## Pb2HgSeS2 (C2/c)
MACE-MPA-0 (machine-learned potential) results
bulk modulus: 24 GPa